formula	space group	functional	result
Mg₃Pd₁₂Sc	P4/mmm	DFT (r2SCAN)	number of electrons in occupied 3d states per Sc atom 1.7; DOS-weighted average of E − EF over occupied Sc 3d states -2.65 eV; number of electrons in occupied 4d states per Pd atom 9.4; DOS-weighted average of E − EF over occupied Pd 4d states -2.61 eV
InO₆RuZn₂	C2/c	DFT (r2SCAN)	electron band mass 6.00 m_0
C4H10INO	P21/c	r2SCAN+rVV10	electron DOS effective mass 1.1 m_0; effective DOS Nc (T = 300 K) 2.8e+19 per cm³; splitting between the lowest and second-lowest conduction bands 0.33 eV; effective mass of holes 16 m_0; DOS effective mass m*_DOS (holes) 9.6 m_0; valence band effective density of states Nv at 300 K 7.4e+20 per cm³
P₃S₄Sc₈	C2/m	DFT (r2SCAN)	imaginary part of the interband dielectric function at 3 eV 6.8; imaginary part of the interband dielectric function at 5 eV 6.6
Ga₂NiPt₄Sc	P4/mmm	DFT (r2SCAN)	electric field gradient (EFG) Vzz at scandium nuclei -2.19 ×10²¹ V/m²; electric field gradient asymmetry η at the scandium nucleus 0.00; magnitude of the Sc quadrupole coupling constant 11.7 MHz; highest pure quadrupole resonance frequency of scandium 2.50 MHz; electric field gradient (EFG) Vzz at nickel nuclei -3.33 ×10²¹ V/m²; electric field gradient asymmetry η at the nickel nucleus 0.00
Sr6RhAu	C2/m	r2SCAN+rVV10	unscreened Drude plasma energy 2.29 eV; minimum unscreened plasma energy over polarizations 2.12 eV; lowest plasmon excitation energy 4.37 eV; width Δ(ħω) of the transparency band above the plasmon 0.00 eV; −ε1/ε2 at 633 nm 0.78; solar absorptance of an opaque sample 40 %
CeRbTe₂	R3̄m	r2SCAN+rVV10	electric field gradient (EFG) Vzz at rubidium nuclei -2.70 ×10²¹ V/m²; electric field gradient asymmetry η at the rubidium nucleus 0.00; magnitude of the Rb quadrupole coupling constant 8.71 MHz; highest pure quadrupole resonance frequency of rubidium 4.36 MHz; electric field gradient (EFG) Vzz at tellurium nuclei 0.28 ×10²¹ V/m²; electric field gradient asymmetry η at the tellurium nucleus 0.08
Ca₄O₁₉Sb₆	I23	DFT (r2SCAN)	energy separation ΔE to the next valence band 0.03 eV
Ba₂CaCdCu₂O₆	P4/mmm	hybrid DFT (HSE06)	theoretical lowest direct bandgap 1.91 eV
LiP	P2₁/c	DFT (r2SCAN)	B/G 1.48; P-wave velocity VP 6.34 km/s; shear wave velocity 3.78 km/s; average acoustic velocity 4.19 km/s; Debye temperature TD 498 K; minimum lattice thermal conductivity 1.2 W m-1 K-1
Ca₂F₆Pd	Cmce	r2SCAN shifted to the HSE06 gap	threshold energy for direct absorption of 1 per micrometer 4.29 eV; theoretical onset–gap separation (E_onset − E_gap) 0.51 eV; threshold energy for direct absorption of 10 per micrometer 7.08 eV; absorption coefficient at 589 nm from direct transitions 0.00 per μm; η_max of an ideal 0.5 μm thick solar cell (direct transitions only) 0.1 %
BaZn₂	C2/c	DFT (r2SCAN)	absorption cross section per unit volume of a small sphere in water from 400 to 700 nm 17 μm²/μm³; absorption cross section per unit volume of a small sphere in water from 700 to 1350 nm 7.0 μm²/μm³
BaNi(SeO3)2	C2/c	hybrid DFT (HSE06)	theoretical band gap 3.5 eV
BeGe₂La	Cmcm	DFT (r2SCAN)	Drude plasma frequency 4.90 eV; Fermi velocity vF (rms) 7.48 ×10⁵ m/s; product of resistivity and mean free path 17.5 ×10⁻¹⁶ Ω m²; lowest plasma frequency ωp 2.20 eV; maximum Drude plasma frequency 6.12 eV; figure of merit ρλ along the optimal transport axis 11.6 ×10⁻¹⁶ Ω m²
Ba3ScU2O9	Cm	r2SCAN+U	valence band effective density of states Nv at 300 K 1.2e+21 per cm³; E(VB) − E(VB−1) in the spin channel of the valence-band maximum 0.36 eV; ΔE to VB top of opposite spin 2.68 eV
As₈Se₉	R3̄m	r2SCAN+rVV10	absorption cross section per unit volume of a small sphere in water from 400 to 700 nm 5.8 μm²/μm³; absorption cross section per unit volume of a small sphere in water from 700 to 1350 nm 1.5 μm²/μm³